1. elementary step RhCl(CO)* + * → Rh(CO)* + Cl* on Rh(111): rev-vdW-DF2 breaking Rh-Cl bond distance at the TS 3.17 Å, magnitude of the imaginary vibrational wavenumber at the saddle point, slab kept rigid 79 1/cm, net charge on the adsorbate at the saddle point (Bader partitioning) -0.46 e, change in forward activation energy on including zero-point energy -0.01 eV
2. the reaction RhCl(PF3)2* → Rh(PF3)2* + Cl* on Si-terminated MnP-type RhSi(011) (axes b < a < c): rev-vdW-DF2 (remark: the barrier may be too low, as DFT didn't follow the whole path; it probably has a faster way to split) breaking Rh-Cl bond distance at the TS 3.89 Å, magnitude of the imaginary vibrational wavenumber at the saddle point, slab kept rigid 26 1/cm, net charge on the adsorbate at the saddle point (Bader partitioning) -0.96 e, change in forward activation energy on including zero-point energy -0.01 eV
3. step in which adsorbed Al(CH3)3 and adsorbed RhCl3 react to give adsorbed Al(CH3)3Cl and adsorbed RhCl2 on Al/Rh-terminated RhAl(110): rev-vdW-DF2 (remark: close to its periodic image, so may depend on the cell's size; further bonds break past the saddle) breaking Rh-Cl bond distance at the TS 2.32 Å, Al-Cl separation at the saddle point for the nascent bond 5.91 Å, magnitude of the imaginary vibrational wavenumber at the saddle point, slab kept rigid 146 1/cm, net charge on the adsorbate at the saddle point (Bader partitioning) -1.48 e, change in forward activation energy on including zero-point energy -0.01 eV